{"formula": "rhombohedral SnBiSbS₄", "sg": "R3m", "case": "nanosheet, 2 layers thick", "xc": "r²SCAN+rVV10", "remark": "doubtful", "CBM depth below vacuum [eV]": 5.31}
{"formula": "orthorhombic Al₅PAs₃Sb", "sg": "Imm2", "case": "(010) surface, 4.1 Å slab", "xc": "r²SCAN", "CBM depth below vacuum [eV]": 3.62}
{"formula": "hexagonal NaAuSe", "sg": "P6₃/mmc", "case": "(112̄0) surface, 4.4 Å slab", "xc": "r²SCAN+D3(BJ)", "CBM depth below vacuum [eV]": 2.90}
{"formula": "tungsten(IV) sulfide", "case": "neutral vacancy on the tungsten sublattice in a sheet, supercell size: 36 atoms", "xc": "HSEsol", "CBM depth below vacuum [eV]": 5.30}
{"formula": "orthorhombic caesium lead bromide", "sg": "Pnma", "case": "(010) surface, 6.8 Å slab", "xc": "revTPSS", "CBM depth below vacuum [eV]": 2.21}
{"formula": "α-Sn", "sg": "Fd-3m", "case": "(110) surface, 4.7 Å film, hydrogen-capped", "xc": "rVV10", "CBM depth below vacuum [eV]": 3.90}
{"formula": "tetragonal silver gallium disulfide", "case": "(110) surface, 4.0 Å slab", "xc": "GGA-PBEsol", "CBM depth below vacuum [eV]": 3.78}
{"formula": "orthorhombic Ga₂AlAs₃", "sg": "Cmc2₁", "case": "(010) surface, 10.4 Å slab", "xc": "r²SCAN", "CBM depth below vacuum [eV]": 3.76}